ωB97M-V//r²SCAN+rVV10 predicts that the ligand transfer F* + SiBr4 → Br* + SiFBr3, which hands Br to a top Ga atom (originally bonded to 3 F and 2 O) on fluorinated β-Ga₂O₃(010) with 11.6×10¹⁴ F/cm² (1.37 nm² supercell) (remark: r2SCAN+rVV10 missed its lab check on barriers; the saddle covers only part of the step; the surface is metastable, as it has a lower form) has an activation barrier (from the adsorbed state) of 0.70 eV, a transition-state energy (relative to the separated reactants) of -0.16 eV, a reverse barrier (from the adsorbed products) of 1.47 eV and an overall barrier (largest rise from any state to a later one, desorption included) of 0.73 eV.

RPBE//r²SCAN+rVV10 predicts that the reaction HfCp(NMe2)3 → Hf(C5H5)(NMe2)2* + NMe2* (dissociative adsorption) on bare Si(100), with buckled dimers (p(2×2)) (1.18 nm² cell) (remark: r2SCAN+rVV10 missed its lab check on barriers; a barrierless path may exist; a higher saddle may lie on the way; a lower path may exist; the saddle covers only a later part of the step) has an activation barrier (from the start of the path) of -0.06 eV, a transition-state energy (relative to the separated reactants) of -0.06 eV, a reverse barrier of 0.68 eV and an overall barrier (largest rise from any state to a later one) of 0.00 eV.